Simulation summary

Al4 Au1 Ca1 Zn2 [P4/mmm] was studied in DFT (r2SCAN), where its B0 equals 80 GPa.

Pt2 Si2 Y1 [P4/nmm] was studied in DFT (r2SCAN), where its B0 equals 167 GPa.

Within DFT (r2SCAN), Ni2ZnGe [Fm-3m] is found to have a B0 of 177 GPa.

Re6SiB2 [Pbcn] was studied in DFT (r2SCAN), where its B0 equals 370 GPa.